Calculated properties

Task: estimate the r²SCAN result for infinite-layer CaCuO2.
Answer: G 75 GPa and Young's modulus (Y) 190 GPa

Task: estimate the r²SCAN result for Mg16Al13 [I-43m].
Answer: G 30 GPa and Young's modulus (Y) 76 GPa

Q: What does r²SCAN+rVV10 give for SrBeF4 [P21/c]?
A: The G is 26 GPa and the Young's modulus (Y) is 69 GPa.

Task: estimate the r²SCAN+U result for AcVO4 [P21/c].
Answer: G 41 GPa and Young's modulus (Y) 109 GPa

Q: What does r²SCAN+rVV10 give for Mg2ZnP2 [P3m1]?
A: The G is 37 GPa and the Young's modulus (Y) is 94 GPa.

Task: estimate the r²SCAN result for Pd5PbAs [P4/mmm].
Answer: G 35 GPa and Young's modulus (Y) 96.8 GPa

Q: What does r²SCAN give for Fe4Ni3 [I4/mmm]?
A: The G is 61 GPa and the Young's modulus (Y) is 165 GPa.

Q: What does r²SCAN give for GdNi2B2 [I4/mmm]?
A: The G is 87 GPa and the Young's modulus (Y) is 216 GPa.